Task: estimate the DFT-PBEsol result for TiAuIn2 (P4/mmm).
Answer: lowest optical phonon at the zone centre (negative if imaginary) 59.24 cm⁻¹

Q: What does PBEsol+D4 give for BrCl (Cmcm) (-0.5% biaxial strain in the (100) plane) (remark: doubtful: it relaxed to a cell whose proportions differ from the given one's by over 8%)?
A: The lowest optical phonon at the zone centre (negative if imaginary) is 46.61 cm⁻¹.

Q: What does DFT-HSE06 give for K2CaHfS4 (P2/m)?
A: The lowest optical phonon at the zone centre (negative if imaginary) is 66.29 cm⁻¹.

Task: estimate the DFT-PBEsol result for CrGe (P213) (+1.5% biaxial strain in the (001) plane, other dimensions held).
Answer: lowest optical phonon at the zone centre (negative if imaginary) 127.5 cm⁻¹

Q: What does DFT-r2SCAN give for MgHfAs2 (R-3m)?
A: The lowest optical phonon at the zone centre (negative if imaginary) is 102.5 cm⁻¹.

Q: What does DFT-r2SCAN give for cubic perovskite CsTaO3 (remark: doubtful)?
A: The lowest optical phonon at the zone centre (negative if imaginary) is -276.9 cm⁻¹.

Task: estimate the DFT-r2SCAN result for GdAsO4 (I41/amd).
Answer: lowest optical phonon at the zone centre (negative if imaginary) 89.14 cm⁻¹

Task: estimate the DFT-r2SCAN result for β-SiC (+1.5% shear strain between [110] and [001]).
Answer: lowest optical phonon at the zone centre (negative if imaginary) 789.0 cm⁻¹, mean electronic relative permittivity 6.524 and long-wavelength refractive index (mean over directions) 2.554
Experiment gives unstrained SiC (3C, F-43m) an electronic permittivity of 6.38 (298 K). Experiment gives unstrained SiC (cubic, F-43m) a refractive index of 2.6264 (at 691 nm, 300 K, high purity, defect free).

Q: What does DFT-r2SCAN give for SrCa3O4 (Pm-3m) (+2% biaxial strain in the (001) plane)?
A: The lowest optical phonon at the zone centre (negative if imaginary) is 139.7 cm⁻¹, the mean electronic relative permittivity is 3.517, the long-wavelength refractive index (mean over directions) is 1.875 and the birefringence (extraordinary less ordinary index) is 0.006.

Task: estimate the DFT-r2SCAN result for Ba2ZnIn (Fm-3m).
Answer: lowest optical phonon at the zone centre (negative if imaginary) 52.86 cm⁻¹

Q: What does DFT-PBEsol give for In5Ga2P5As2 (R3m) (+1.5% biaxial strain in the (0001) plane, other dimensions held)?
A: The lowest optical phonon at the zone centre (negative if imaginary) is 29.94 cm⁻¹.

Q: What does DFT-PBEsol give for Zr2Te3SeCl4 (Cm) (+1.5% shear strain between [100] and [010]) (remark: doubtful: it relaxed to a cell whose proportions differ from the given one's by over 8%)?
A: The lowest optical phonon at the zone centre (negative if imaginary) is 57.60 cm⁻¹.

Q: What does DFT-r2SCAN give for CoPtNiSi3 (R3m)?
A: The lowest optical phonon at the zone centre (negative if imaginary) is 99.88 cm⁻¹.

Q: What does DFT-PBEsol give for LiMgPdSn-type VFeCoSi?
A: The lowest optical phonon at the zone centre (negative if imaginary) is 233.9 cm⁻¹.

Q: What does DFT-r2SCAN give for Ti5MoCo4 (P4/mmm) (+0.75% biaxial strain in the (110) plane)?
A: The lowest optical phonon at the zone centre (negative if imaginary) is 60.09 cm⁻¹.

Task: estimate the DFT-r2SCAN result for TaC (Cmcm).
Answer: lowest optical phonon at the zone centre (negative if imaginary) 144.3 cm⁻¹

Q: What does DFT-PBEsol give for Sc3P2Se (Immm) (on the lattice of Sc3As2Se)?
A: The lowest optical phonon at the zone centre (negative if imaginary) is 120.0 cm⁻¹.

Q: What does DFT-HSE06 give for CaNi2AgZn2 (P-3m1)?
A: The lowest optical phonon at the zone centre (negative if imaginary) is 86.77 cm⁻¹.

Task: estimate the PET-OMAD-S (machine-learned potential) result for Co2PtNiAlSi (I212121) (-1.5% biaxial strain in the (100) plane).
Answer: lowest optical phonon at the zone centre (negative if imaginary) 85.18 cm⁻¹

Task: estimate the MACE-MPA-0 (machine-learned potential) result for YbMn2Sb2 (P-3m1).
Answer: lowest optical phonon at the zone centre (negative if imaginary) 59.26 cm⁻¹

Task: estimate the DFT-PBEsol result for HgSc2Se2Te2 (C2) (+3% biaxial strain in the (001) plane).
Answer: lowest optical phonon at the zone centre (negative if imaginary) 21.43 cm⁻¹, mean electronic relative permittivity 8.516 and long-wavelength refractive index (mean over directions) 2.918

Q: What does WC give for chalcopyrite AgGaS2 (I-42d) (+1.5% uniaxial strain along [001], other dimensions held)?
A: The lowest optical phonon at the zone centre (negative if imaginary) is 20.27 cm⁻¹.

Task: estimate the DFT-PBEsol result for Ca3AlO (Pm-3m).
Answer: lowest optical phonon at the zone centre (negative if imaginary) 147.7 cm⁻¹, electron-phonon coupling constant λ 0.357 and electrons' mean free path at 300 K 4.667 nm

Q: What does DFT-HSE06 give for CuVO3 (Cmcm)?
A: The lowest optical phonon at the zone centre (negative if imaginary) is -72.51 cm⁻¹.

Q: What does PET-OMat-S (machine-learned potential) give for Ta2NbCN2 (Pm) (+1.5% shear strain between [100] and [010])?
A: The lowest optical phonon at the zone centre (negative if imaginary) is 141.9 cm⁻¹.

Q: What does DFT-r2SCAN give for SrAu2Si2 (I4/mmm)?
A: The lowest optical phonon at the zone centre (negative if imaginary) is 50.46 cm⁻¹.

Task: estimate the DFT-r2SCAN result for ordered Ga0.6Al0.4P0.6Sb0.4 (Imm2) (-1% biaxial strain in the (001) plane).
Answer: lowest optical phonon at the zone centre (negative if imaginary) 53.52 cm⁻¹

Task: estimate the DFT-PBEsol result for YbNi4Cd (F-43m) (-3% biaxial strain in the (111) plane).
Answer: lowest optical phonon at the zone centre (negative if imaginary) 128.6 cm⁻¹

Task: estimate the MACE-MPA-0 (machine-learned potential) result for ZrGeO4 (I41md) (on the lattice of ZrPbO4).
Answer: lowest optical phonon at the zone centre (negative if imaginary) -250.1 cm⁻¹

Q: What does MACE-MPA-0 (machine-learned potential) give for Ba2CuAgC (P4/mmm)?
A: The lowest optical phonon at the zone centre (negative if imaginary) is 32.47 cm⁻¹.

Task: estimate the MACE-MPA-0 (machine-learned potential) result for MgPbCdZnTe4 (P2/m).
Answer: lowest optical phonon at the zone centre (negative if imaginary) -70.88 cm⁻¹

Q: What does PET-OMAD-S (machine-learned potential) give for ZrPtZn2 (F-43m)?
A: The lowest optical phonon at the zone centre (negative if imaginary) is 107.9 cm⁻¹.